AK13 predicts that substitutional vanadium on the strontium site in orthorhombic Sr2SnO4 (space group Cmce) (V doping level: 25%) has a net spin magnetisation per cell of 1 Bohr magnetons and a max. atomic spin moment ms of 1.046 Bohr magnetons.
HSE06 gives the Ge_i[0] defect in tetragonal Sr2GeO4 (space group I4/mmm) (relative to the pure elements, supercell of 35 atoms) (remark: doubtful: it includes the strain energy of another functional's geometry) an energy of formation of 6.49 eV.
PET-MAD-S 1.6 (machine-learned potential) predicts that monoclinic Sc4AgAuHgAl (space group C2/m) has a S-wave velocity of the polycrystalline material of 2.197 km/s and a ΘD (elastic) of 268.9 K.
WC predicts that the Pd_Cu defect in hexagonal Co3Cu (space group P-6m2) (Pd doping level: 25%) has a D(E) averaged from about 0.4 eV below to about 0.4 eV above EF of 0.985 states/eV per atom, a near-EF spin polarization of -56.98 %, a net spin magnetisation per cell of 19.75 Bohr magnetons and a max. atomic spin moment ms of 1.781 Bohr magnetons.
r²SCAN gives the (010) facet of monoclinic Na2CN2 (space group C2/m) (t_film = 14.8 Å) a computed band gap Eg of 3.52 eV.
LDA predicts that the (010) facet of orthorhombic MgVO3 (space group Cmcm) (t_film = 15.2 Å) has a max. atomic spin moment ms of 1.130 Bohr magnetons.
r²SCAN+rVV10 predicts that a sheet of tetragonal PbZnO2 (space group P4mm) (2L) has an energy of cleavage of 0.36 J/m^2.
PET-OMat-S (machine-learned potential) predicts that orthorhombic RbKPtTe2 (space group Imm2) has a shear modulus (VRH average) of 9.06 GPa, an isotropic Young's modulus in the Voigt–Reuss–Hill (VRH) scheme of 23.86 GPa, a Poisson's ratio νH in the Hill approximation of 0.317, a longitudinal wave velocity of the polycrystalline aggregate of 2.493 km/s, a S-wave velocity of the polycrystalline material of 1.291 km/s and a ΘD (elastic) of 131.4 K.
r²SCAN+SOC predicts that the Mo_Nb[0] defect in cubic NbVMo2 (space group Fm-3m) (supercell of 32 atoms) has a D(E) averaged from about 0.4 eV below to about 0.4 eV above EF of 0.691 states/eV per atom.
PBEsol predicts that a neutral Sn-on-Se antisite (site 1 of 3) in Sc6SnSe5 (space group C2/m) (36-atom cell) has a D(E) averaged from about 0.4 eV below to about 0.4 eV above EF of 0.463 states/eV per atom.
PBEsol predicts that the V_Ca[0] defect (site 1 of 2) in rhombohedral Ca2SnBiO6 (space group R3) (supercell of 30 atoms) has a D(E) averaged from about 0.4 eV below to about 0.4 eV above EF of 0.121 states/eV per atom.
LDA predicts that SrAg2Si2 (space group I4/mmm) has a D(E) averaged from about 0.4 eV below to about 0.4 eV above EF of 0.311 states/eV per atom.
r²SCAN+D4 gives the (100) facet of tetragonal Cs2CuAuI6 (space group I4/mmm) (t_film = 8.1 Å) (remark: doubtful: it includes the strain energy of another functional's geometry) a surface energy σ of 0.14 J/m^2.
r²SCAN+SOC gives the Pb_In defect in tetragonal Ti3Ir4In (space group P4/mmm) (1 out of 4) an energy of substitution of 1.50 eV.
r²SCAN-L gives MgPd2Zn (space group P4/mmm) a D(E) averaged from about 0.4 eV below to about 0.4 eV above EF of 0.289 states/eV per atom.
r²SCAN predicts that the Se_B defect in tetragonal CuBS2 (space group I-42d) (1 out of 10) has a net spin magnetisation per cell of 1 Bohr magnetons and a max. atomic spin moment ms of 0.182 Bohr magnetons.
SevenNet-0 (machine-learned potential) gives monoclinic HfZrTiNi4AsP3 (space group Pm) a shear modulus (VRH average) of 57.28 GPa, an isotropic Young's modulus in the Voigt–Reuss–Hill (VRH) scheme of 152.9 GPa, a maximum phonon frequency at Γ (simulation cell) of 369.5 cm^-1, a mixing energy relative to HfZrTiNi4As4 and HfZrTiNi4P4 in the Pm structure of -15.10 meV/atom, a Poisson's ratio νH in the Hill approximation of 0.335 and a longitudinal wave velocity of the polycrystalline aggregate of 5.574 km/s.
PBEsol gives orthorhombic Zn6S5Se (space group C222) an E_f of -0.80 eV per atom.
HSE06 gives the (10-11) facet of rhombohedral Sn4Bi2P (space group R-3m) (t_film = 7.4 Å) an E_vac − EF of 4.17 eV.
r²SCAN+D3(BJ) gives a sheet of GaSe2 (space group P-1) (4 layers) an energy of cleavage of 0.32 J/m^2.
PET-OMat-S (machine-learned potential) gives the Ta_V defect in trigonal VMo2CrN4 (space group P3m1) (1 out of 4) an energy of substitution of 0.12 eV.
HSE06 predicts that tetragonal HfTi2Al2 (space group P4/mbm) (remark: doubtful: it includes the strain energy of another functional's geometry) has an E_f of -0.34 eV per atom.
r²SCAN predicts that the (100) facet of tetragonal CaZnPtGe2 (space group I-4m2) (t_film = 6.2 Å) has a surface energy σ of 1.03 J/m^2.
PBEsol gives monoclinic Na2Li2TaNb3Te8 (space group Cm) (remark: doubtful) a me* of 0.46 m0.
r²SCAN predicts that C substituting for B in TiCuB (space group Cmcm) (1 in 10) has a D(E) averaged from about 0.4 eV below to about 0.4 eV above EF of 0.275 states/eV per atom.
HSE06 gives the Tl_Pd[0] defect in tetragonal Tl2PdBr4 (space group P4/mmm) (supercell of 28 atoms) a computed HOMO-LUMO gap of 0.766 eV, a net spin magnetisation per cell of 1 Bohr magnetons and a max. atomic spin moment ms of 0.246 Bohr magnetons.
HSE06 gives the Mn_Pd defect (11-fold site) in trigonal Pd2Si (space group P31m) (1 out of 18) a D(E) averaged from about 0.4 eV below to about 0.4 eV above EF of 0.145 states/eV per atom, a near-EF spin polarization of -16.90 %, a net spin magnetisation per cell of 4.547 Bohr magnetons and a max. atomic spin moment ms of 4.399 Bohr magnetons.
r²SCAN+rVV10 gives tetragonal Ti2Au (space group I4/mmm) a computed band gap Eg of 0.00 eV.
r²SCAN predicts that the (100) facet of tetragonal Mg2LaZn2 (space group I4/mmm) (t_film = 8.6 Å) has a surface energy σ of 0.98 J/m^2.
SevenNet-l3i5 (machine-learned potential) gives trigonal PtCu4Ga (space group P-3m1) an E_f of -0.16 eV per atom.
HSE06 predicts that the (100) facet of tetragonal UNi2As2 (space group P4/nmm) (t_film = 8.3 Å) (remark: doubtful: it includes the strain energy of another functional's geometry) has a surface energy σ of 0.96 J/m^2.
HISS gives a sheet of rhombohedral Ta2WMoO11 (space group R3m) (2L) (remark: doubtful) an E_vac − E_VBM of 10.82 eV.